DFT results

Compound, Space group, Case, Theory, Remark, ΔE_sub [eV]
Cu2SiSSe2, Cmc21, "In-on-Si substitution, site fraction 1/6", optB86b-vdW, doubtful: it includes the strain energy of another functional's geometry, 0.03
CaAu2In, P63/mmc, "Ga substituting for In, 1 in 8", LDA, doubtful: it includes the strain energy of another functional's geometry, 0.11
Pt2MoW, Pm, "Re-on-Mo substitution (next to 2 Mo, 8 Pt and 2 W), site fraction 1/8", PBEsol, -, 0.27
Li2HgSnTe4, I-42m, "Au substituting for Hg, 1 in 4", HSE06, doubtful: it includes the strain energy of another functional's geometry, 1.26
Ga4In2As3Sb3, P31m, "Sn-on-As substitution, site fraction 1/9", r2SCAN+SOC, doubtful: it includes the strain energy of another functional's geometry, 1.33
V6GeSb, Pm-3, "Si-on-Ge substitution, site fraction 1/4", PBEsol, -, -0.47
LuYLa2O6, P21/c, "Eu-on-La substitution, site fraction 1/8", PBEsol, -, 1.69
B-Ta2O5, C2/c, "Bi substituting for Ta, 1 in 8", LDA, doubtful: it includes the strain energy of another functional's geometry, 7.80
Mo (molybdenum), -, "Pd substitutional, site fraction 1/32", r2SCAN, doubtful, 0.92
CaRuO3 (calcium ruthenium trioxide), P6322, "Y-on-Ca substitution, site fraction 1/6", r2SCAN, -, -2.06
Ni3BaGe2, P63/mmc, "Ga-on-Ge substitution, site fraction 1/12", r2SCAN+SOC, doubtful: it includes the strain energy of another functional's geometry, 0.29
Hg2Cd3Se5, Cm, "Te-on-Se substitution (site 3 of 5), site fraction 1/15", HSE06, -, 0.34